DFT (r2SCAN) gives BaPtAl4Ge2 in R-3m, #166 a formation energy per atom of -0.7 eV atom⁻¹.
DFT (r2SCAN) gives SrMgIn6 in Amm2 a formation energy per atom of -0.2 eV atom⁻¹.
r²SCAN+rVV10 gives PbAl2Se2S2 in Cccm a formation energy per atom of -1.0 eV atom⁻¹.
r²SCAN+rVV10 gives C3H10Cl2N2Pd in Pbcm, #57 a formation energy per atom of -0.4 eV atom⁻¹.